Simulation summary

SnNbS2Se2 in P3m1, No. 156 was studied in TPSS (remark: doubtful: it includes the strain energy of another functional's geometry), where its heat of formation equals -0.50 eV per atom.
Within SevenNet-l3i5 (machine-learned potential), Nb3N2 in R-3m, No. 166 is found to have a heat of formation of -0.81 eV per atom.
Within GGA-PBEsol, ordered In0.25Ga0.75As in Cc, No. 9 is found to have a heat of formation of -0.26 eV per atom.
Fe4Co8Ga3Si in R-3m, No. 166 was studied in GGA-PBE, where its heat of formation equals -0.27 eV per atom.
Within GGA-PBE, 3R-MoSSe (remark: doubtful: it includes the strain energy of another functional's geometry) is found to have a heat of formation of -0.76 eV per atom.
Within GGA-PBE, Hf3Si3N8 in C2, No. 5 (remark: doubtful: it includes the strain energy of another functional's geometry) is found to have a heat of formation of -1.28 eV per atom.
In2GaP3 in P3m1, No. 156 was studied in GGA-PBEsol, where its heat of formation equals -0.24 eV per atom.
Within GGA-PBE, BaSnHf2O6 in Amm2, No. 38 is found to have a heat of formation of -2.87 eV per atom.
bismuth disulfide in P-3m1, No. 164 was studied in PET-OMat-S (machine-learned potential) (remark: doubtful: it includes the strain energy of another functional's geometry), where its heat of formation equals 0.00 eV per atom.
Within PET-OMat-S (machine-learned potential), NbHfTe4 in P-6m2, No. 187 (remark: doubtful: it includes the strain energy of another functional's geometry) is found to have a heat of formation of -0.55 eV per atom.
Within r²SCAN, ordered W0.5Mo0.5O3 in P4mm, No. 99 (remark: doubtful: it includes the strain energy of another functional's geometry) is found to have a heat of formation of -2.19 eV per atom.
Within PBE+D4, BaInO2I in Cmcm, No. 63 is found to have a heat of formation of -1.94 eV per atom.
Within PW91, Li2AgSn in F-43m, No. 216 is found to have a heat of formation of -0.39 eV per atom.
CoPbH3 in Cmcm was studied in LDA, where its heat of formation equals 0.07 eV per atom.
ZrSi2O6 in C222 was studied in PW91 (remark: doubtful: it includes the strain energy of another functional's geometry), where its heat of formation equals -2.93 eV per atom.
Within GGA-PBE, ZrRuN2 in P-3m1, No. 164 is found to have a heat of formation of -0.36 eV per atom.
HfNbN2 in P4/mmm, No. 123 was studied in LDA, where its heat of formation equals -1.82 eV per atom.
Within MACE-MPA-0 (machine-learned potential), YScAl2O6 in R3 is found to have a heat of formation of -3.31 eV per atom.
LiFe3Co2O8 in R3m, No. 160 was studied in PBE+U, where its heat of formation equals -1.62 eV per atom.
Within PET-OMat-S (machine-learned potential), MgTe3 in P-421m, No. 113 is found to have a heat of formation of -0.24 eV per atom.
BaSiCO in P3m1, No. 156 was studied in r²SCAN (remark: doubtful: it includes the strain energy of another functional's geometry), where its heat of formation equals 0.13 eV per atom.
Li2SnMoO6 in R3, No. 146 was studied in GGA-PBEsol, where its heat of formation equals -1.92 eV per atom.
In2GaAlSb4 in R3m, No. 160 was studied in r²SCAN, where its heat of formation equals -0.22 eV per atom.
Y5LuTa2O14 in C2/m, No. 12 was studied in GGA-PBE (remark: doubtful: it includes the strain energy of another functional's geometry), where its heat of formation equals -3.41 eV per atom.
TiWN2 in P-6m2, No. 187 was studied in PET-OMAD-S (machine-learned potential), where its heat of formation equals -1.05 eV per atom.
Within PET-OMat-S (machine-learned potential), FeCoCuPb in F-43m, No. 216 is found to have a heat of formation of 0.43 eV per atom.
LaLuAl2O6 in P-3m1, No. 164 was studied in GGA-PBE, where its heat of formation equals -3.07 eV per atom.
Within GGA-PBEsol, MgCuO2 in P-6m2, No. 187 is found to have a heat of formation of -1.59 eV per atom.
Ta2Mo3Co3 in Amm2 was studied in PET-OMat-S (machine-learned potential), where its heat of formation equals 0.13 eV per atom.
Sr2LaNbO6 in Pmm2, No. 25 was studied in GGA-PBE (remark: doubtful: it includes the strain energy of another functional's geometry), where its heat of formation equals -2.87 eV per atom.
Within MACE-MPA-0 (machine-learned potential), ThZr2O6 in C2/m, No. 12 is found to have a heat of formation of -3.66 eV per atom.
Within GGA-PBEsol, Ga3N2As in P3m1 is found to have a heat of formation of -0.22 eV per atom.